Calculated properties

We ran rev-vdW-DF2 on Cu substituting for Ni in Ni2HfGe2 (I4/mmm) (10% Cu) and found that its mean density of states in a window of roughly ±0.4 eV centred on EF is 0.536 states/eV per atom.